Simulation summary

crystal  system  method  remark  log10 of the defect's diffusivity in cm²/s (at 100 °C, Fermi level at the conduction band minimum, with trapping at charge 0)  log10 of the defect's diffusivity in cm²/s (at 200 °C, Fermi level at the conduction band minimum, with trapping at charge 0)  log10 of the defect's diffusivity in cm²/s (at 300 °C, Fermi level at the conduction band minimum, with trapping at charge 0)  log10 of the defect's diffusivity in cm²/s (at 400 °C, Fermi level at the conduction band minimum, with trapping at charge 0)
an O vacancy in amorphous InGaZnO4 (cooled at 3 K/ps)  168-atom sample no. 7  HSE06 (relaxed in HSE06) + transition-state theory with r2SCAN prefactors  a learned potential made the glass; not checked against measurements  -24.4  -19.4  -16.1  -13.8